Relaxed structures from a DFT study of rutile TiO2; (100) film at +2% biaxial strain

They can include metastable forms, forms that only their symmetry keeps from distorting, and reference structures, such as a clean host or a free molecule. Many lattices were held, and may come from another functional. Learned potentials proposed many of the starting structures, and made any amorphous part.

A crystal, started in the rutile structure (TiO2), relaxed in r2SCAN+rVV10 while clamped as a (100) film:
{"group": "C2", "cell": {"a": 8.955, "b": 12.039, "c": 6.473, "beta": 133.76}, "sites": [["O", "4c", 0.0547, 0.6184, 0.3128], ["O", "4c", 0.0547, 0.118, 0.3124], ["O", "4c", 0.0547, 0.8682, 0.313], ["O", "4c", 0.0551, 0.3681, 0.3128], ["O", "4c", 0.2417, 0.4933, 0.187], ["O", "4c", 0.2421, 0.7431, 0.1874], ["O", "4c", 0.2422, 0.2434, 0.1873], ["O", "4c", 0.2423, 0.993, 0.1874], ["Ti", "4c", 0.2393, 0.3678, 0.9864], ["Ti", "4c", 0.2403, 0.9929, 0.4853], ["Ti", "4c", 0.2437, 0.7426, 0.5032], ["Ti", "4c", 0.2472, 0.6177, 0.008]]}
